{"formula": "Sc2GaAl2N5", "sg": "R3m", "case": "Cd substituting for Al (site 2 of 2), 1 in 8", "xc": "DFT (LDA)", "remark": "doubtful", "total magnetic moment per cell [Bohr magnetons]": 0.446, "maximum local spin moment [Bohr magnetons]": 0.058}
{"formula": "NiBa3O4", "sg": "R-3c", "case": "cadmium substitutional on nickel (CdNi), 1 out of 4", "xc": "DFT-r2SCAN", "total magnetic moment per cell [Bohr magnetons]": 6, "maximum local spin moment [Bohr magnetons]": 1.405}
{"formula": "CdCN2", "sg": "R-3m", "case": "iridium substitutional on cadmium (IrCd), 1 out of 8", "xc": "DFT-r2SCAN", "remark": "doubtful: the moment doesn't fit the electron count, so bands are partly filled on this k-mesh", "total magnetic moment per cell [Bohr magnetons]": 0.704, "maximum local spin moment [Bohr magnetons]": 0.200}
{"formula": "CaFeTeO6", "sg": "P312", "case": "neutral O interstitial, 27-atom cell", "xc": "DFT-r2SCAN", "total magnetic moment per cell [Bohr magnetons]": 8, "maximum local spin moment [Bohr magnetons]": 1.875}
{"formula": "NbSe2ICl", "sg": "P-1", "case": "sulfur substitutional on chlorine (SCl), 1 out of 6", "xc": "r2SCAN+D3(BJ)", "total magnetic moment per cell [Bohr magnetons]": 1, "maximum local spin moment [Bohr magnetons]": 0.526}
{"formula": "Sr3ScCrO6", "sg": "R-3c", "case": "Ba substituting for Sr, 16.7% Ba", "xc": "MGGAC", "remark": "not the ground state", "total magnetic moment per cell [Bohr magnetons]": 6, "maximum local spin moment [Bohr magnetons]": 2.783}
{"formula": "MoO3-II", "sg": "P21/m", "case": "bismuth substitutional on molybdenum (BiMo), 25% Bi doping", "xc": "rMGGAC", "total magnetic moment per cell [Bohr magnetons]": 0.999}
{"formula": "PdSeO3", "case": "phosphorus substitutional on oxygen (PO) (3-fold site) in a sheet, 1 out of 18", "xc": "vdW-DF-C09", "total magnetic moment per cell [Bohr magnetons]": 1, "maximum local spin moment [Bohr magnetons]": 0.444}
{"formula": "Ga2In2AsSb3", "sg": "Pm", "case": "neutral arsenic self-interstitial (As_i), 32-atom supercell", "xc": "DFT (LDA)", "remark": "doubtful", "total magnetic moment per cell [Bohr magnetons]": 0.225, "maximum local spin moment [Bohr magnetons]": 0.061}
{"formula": "Cs2KInCl6", "sg": "Fm-3m", "case": "Cd substituting for In, 1 in 4", "xc": "rMS-RPBEl", "total magnetic moment per cell [Bohr magnetons]": 0.998, "maximum local spin moment [Bohr magnetons]": 0.111}
{"formula": "CrMg5Si6O18", "sg": "Ima2", "case": "pair in the far arrangement", "xc": "DFT-PBEsol", "total magnetic moment per cell [Bohr magnetons]": 8, "maximum local spin moment [Bohr magnetons]": 3.203, "pairwise interaction energy ΔE_int (positive = repulsive) [eV]": -0.024}
{"formula": "CuSiO3", "sg": "Pmma", "case": "lithium substitutional on silicon (LiSi), 12.5% Li doping", "xc": "LDA+U", "remark": "not the ground state; doubtful: the moment doesn't fit the electron count, so bands are partly filled on this k-mesh", "total magnetic moment per cell [Bohr magnetons]": 6.855, "maximum local spin moment [Bohr magnetons]": 0.679}
{"formula": "Al3CoSc2", "sg": "P63/mmc", "case": "neutral cobalt-on-scandium antisite (CoSc), 36-atom supercell", "xc": "HSE12s", "remark": "doubtful", "total magnetic moment per cell [Bohr magnetons]": 7.613}
{"formula": "Cd2P2O7", "sg": "P-1", "case": "neutral P vacancy (site 1 of 2), 44-atom cell", "xc": "DFT-PBEsol", "total magnetic moment per cell [Bohr magnetons]": 1, "maximum local spin moment [Bohr magnetons]": 0.305}
{"formula": "AlYO3 perovskite", "case": "tin substitutional on aluminum (SnAl), 1 out of 8", "xc": "DFT-PBEsol", "total magnetic moment per cell [Bohr magnetons]": 1, "maximum local spin moment [Bohr magnetons]": 0.224}
{"formula": "Ni3PtFe4", "sg": "Pmma", "case": "neutral oxygen at an interstitial site (O_i), 32-atom supercell", "xc": "DFT-HSE06", "total magnetic moment per cell [Bohr magnetons]": 59.4, "maximum local spin moment [Bohr magnetons]": 3.325}
{"formula": "Cd6MgSe3Te4", "sg": "R3m", "case": "indium substitutional on cadmium (InCd) (site 5 of 6), 1 out of 18", "xc": "DFT (LDA)", "remark": "doubtful", "total magnetic moment per cell [Bohr magnetons]": 0.485, "maximum local spin moment [Bohr magnetons]": 0.093}
{"formula": "quadruple perovskite V4Mn3CaO12", "case": "selenium substitutional on oxygen (Se_O), 1 out of 24", "xc": "HISS", "total magnetic moment per cell [Bohr magnetons]": 38, "maximum local spin moment [Bohr magnetons]": 4.367}
{"formula": "PtCuSr3O6", "sg": "C2/c", "case": "antimony substitutional on platinum (SbPt), 1 out of 4", "xc": "LDA+U", "remark": "not the ground state", "total magnetic moment per cell [Bohr magnetons]": 3, "maximum local spin moment [Bohr magnetons]": 0.531}
{"formula": "AlGaP2", "sg": "P3m1", "case": "neutral vacant aluminum site (VAl) (site 3 of 4), 48-atom supercell", "xc": "DFT (LDA)", "remark": "doubtful: the moment doesn't fit the electron count, so bands are partly filled on this k-mesh", "total magnetic moment per cell [Bohr magnetons]": 1.205, "maximum local spin moment [Bohr magnetons]": 0.455}
{"formula": "SnNiCu2O4", "sg": "P2/m", "case": "neutral vacant nickel site (VNi), 32-atom supercell", "xc": "r2SCAN+rVV10", "total magnetic moment per cell [Bohr magnetons]": 4, "maximum local spin moment [Bohr magnetons]": 1.607}
{"formula": "cubic perovskite VCsF3", "case": "neutral fluorine self-interstitial (F_i), 30-atom supercell", "xc": "DFT-r2SCAN", "remark": "doubtful", "total magnetic moment per cell [Bohr magnetons]": 0.001, "maximum local spin moment [Bohr magnetons]": 2.454}
{"formula": "Cu2ZnSnS4", "sg": "I-42m", "case": "Ru substituting for Cu, 1 in 8", "xc": "r2SCAN+D3(BJ)", "total magnetic moment per cell [Bohr magnetons]": 3, "maximum local spin moment [Bohr magnetons]": 1.809}
{"formula": "HfP2S6", "sg": "Fdd2", "case": "tellurium substitutional on phosphorus (TeP), 1 out of 8", "xc": "r2SCAN+D3(BJ)-ATM", "remark": "doubtful: it relaxed to a cell whose proportions differ from the given one's by over 8%", "total magnetic moment per cell [Bohr magnetons]": 1, "maximum local spin moment [Bohr magnetons]": 0.168}
{"formula": "MnMg15", "sg": "P-6m2", "case": "neutral vacant magnesium site (VMg) (site 5 of 5), 48-atom supercell", "xc": "BLYP", "remark": "doubtful", "total magnetic moment per cell [Bohr magnetons]": 11.05}
{"formula": "kesterite ZnCu2GeS4", "sg": "I-4", "case": "chromium substitutional on germanium (CrGe), 1 out of 4", "xc": "DFT-PBEsol", "total magnetic moment per cell [Bohr magnetons]": 1.998, "maximum local spin moment [Bohr magnetons]": 2.070}
{"formula": "Co12Y2P7", "sg": "P-6", "case": "tantalum substitutional on yttrium (TaY) (15-fold site), 1 out of 4", "xc": "r2SCAN+rVV10", "remark": "doubtful: the cells may differ in a second way, such as a distortion that only some of them made, so their differences needn't come from the stated change", "total magnetic moment per cell [Bohr magnetons]": 16.05}
{"formula": "La3Mn2Sb3O14", "sg": "R-3m", "case": "Ge substituting for Sb, 1 in 6", "xc": "DFT-r2SCAN", "total magnetic moment per cell [Bohr magnetons]": 19, "maximum local spin moment [Bohr magnetons]": 4.224}
{"formula": "KCu2BiCl6", "sg": "P-1", "case": "neutral Cl vacancy, 30-atom cell", "xc": "DFT-PBEsol", "total magnetic moment per cell [Bohr magnetons]": 1, "maximum local spin moment [Bohr magnetons]": 0.358}
{"formula": "SnCdK2", "sg": "Cmcm", "case": "neutral tin self-interstitial (Sn_i), 32-atom supercell", "xc": "DFT-HSE06", "total magnetic moment per cell [Bohr magnetons]": 0.000, "maximum local spin moment [Bohr magnetons]": 0.000}
{"formula": "orthorhombic SiS2", "case": "copper substitutional on silicon (CuSi), 1 out of 12", "xc": "HLE17", "total magnetic moment per cell [Bohr magnetons]": 0.988, "maximum local spin moment [Bohr magnetons]": 0.145}
{"formula": "SrBaSe2O8", "sg": "R-3", "case": "nitrogen substitutional on oxygen (NO) (4-fold site), 12.5% N doping", "xc": "vdW-DF-cx", "total magnetic moment per cell [Bohr magnetons]": 1, "maximum local spin moment [Bohr magnetons]": 0.543}